Formula & System & Theory & Remark & C_Q(¹⁷O) [MHz] \\
\hline
a-InGaZnO (In:Ga:Zn = 10:1:1) & O atom (bonded to 4 In; 3.55 Å from the defect) at interstitial H (charge +1; as a hydroxyl; nearest metals Zn at 2.4 Å, In at 2.6 Å, Ga at 2.6 Å, In at 2.7 Å and In at 2.8 Å) & HSE06 on r2SCAN geometries & such values missed their lab check; a learned potential made the glass & -2.98 \\